Within r2SCAN+rVV10, C<sub>10</sub>H<sub>8</sub>N<sub>2</sub>O<sub>4</sub>S [P-1, No. 2] is found to have a formation energy per atom of -0.19 eV atom⁻¹.